crystal  symmetry  case  theory  bulk modulus [GPa]
Ce2FeNiN  P4/mmm  -  DFT (PBEsol)  129
FeRu2Ga  Fm-3m  at 6 gigapascals  r2SCAN meta-GGA  267
MgWCo4Ga2  P4/mmm  -  MACE-MPA-0 (machine-learned potential)  166
FrKNaAuTe2  P3m1  -  PET-MAD-S 1.6 (machine-learned potential)  22